Calculated properties

Within MACE-MPA-0 (machine-learned potential), the (0 0 1) surface plane of α-PbF2 (slab thickness = 3.8 Å) is found to have a surface energy of 0.2 J m-2.
The (0 0 1) surface plane of AlTaO4 (space group C2/m, monoclinic) (slab thickness = 12.3 Å) was studied in DFT-PBEsol, where its surface energy equals 0.9 J m-2.
Within BLYP, the (11-20) surface of PbCdSSe (space group R3m) (10.6 Å film) (remark: doubtful: it includes the strain energy of another functional's geometry) is found to have a surface energy of 0.2 J m-2.
Within PBE+D3(BJ), the (0 0 1) surface plane of InAlO3 (space group C2/m, monoclinic) (slab thickness = 17.6 Å) (remark: doubtful: it includes the strain energy of another functional's geometry) is found to have a surface energy of 1.7 J m-2.
The (0 1 0) surface plane of PdNiGe2 (space group P21/m, monoclinic) (slab thickness = 5.3 Å) was studied in DFT-PBEsol, where its surface energy equals 1.4 J m-2.
Within DFT-PBE, the (11-20) surface plane of InPb (space group R-3m, rhombohedral) (slab thickness = 3.5 Å) is found to have a surface energy of 0.4 J m-2.
The (0 0 1) surface plane of FeTi2S4 (space group C2/m, monoclinic) (slab thickness = 5.0 Å) was studied in DFT-PBE (remark: doubtful), where its surface energy equals 1.4 J m-2.
Within DFT-PBEsol, the (1 0 0) surface plane of In2O3 (space group C2/m, monoclinic) (slab thickness = 17.4 Å) is found to have a surface energy of 0.9 J m-2.
Within DFT-PBEsol, the (1 1 0) surface plane of V2HfSi (space group Fm-3m, cubic) (slab thickness = 6.5 Å) (remark: doubtful) is found to have a surface energy of 2.2 J m-2.
The (1 1 0) surface plane of WGeSi (space group I4mm, tetragonal) (slab thickness = 7.0 Å) was studied in DFT-PBE, where its surface energy equals 1.9 J m-2.
Within DFT-PBEsol, the (1 0 0) surface plane of Sc2Ni2Sn (space group P4/mbm, tetragonal) (slab thickness = 7.0 Å) is found to have a surface energy of 1.6 J m-2.
Within DFT-PBEsol, the (10-10) surface plane of ordered CuIn0.5Ga0.5O2 (space group P-3m1, trigonal) (slab thickness = 10.9 Å) is found to have a surface energy of 0.6 J m-2.
The (1 1 0) surface plane of B2 FeAl (slab thickness = 6.0 Å) was studied in DFT-PBEsol, where its surface energy equals 2.4 J m-2.
Within PET-OMat-S+D3(BJ) (machine-learned potential), the (11-20) surface plane of ordered ZnS0.4Te0.6 (space group R3m, rhombohedral) (slab thickness = 6.1 Å) is found to have a surface energy of 0.4 J m-2.
The (11-20) surface plane of RbLaCl4 (space group R-3m, rhombohedral) (slab thickness = 5.1 Å) was studied in PET-OMAD-S (machine-learned potential), where its surface energy equals 0.1 J m-2.
Within DFT-PBEsol, the (1 0 0) surface plane of D022 TaGa3 (slab thickness = 9.5 Å) is found to have a surface energy of 1.7 J m-2.